Calculated properties

* LiCSe2 [P21/c]: HSE06@PBE calculated Eg^dir 1.609 eV
* MgCdZn2Si2O8 [C2], -0.5% biaxial strain in the (010) plane: GGA-PBEsol calculated Eg^dir 2.664 eV
* ordered Hf0.5Zr0.25Ti0.25O2 [P2/m], +1.5% strain applied along the [001] axis: HSE calculated Eg^dir 3.972 eV
* ordered Ge0.25Si0.75 [Cm], -0.5% strain applied along the [100] axis: DFT-LDA calculated Eg^dir 0.551 eV